DFT results

We ran r²SCAN on NaCaLaCl6 in P3 and found that its theoretical bandgap energy is 4.5 eV.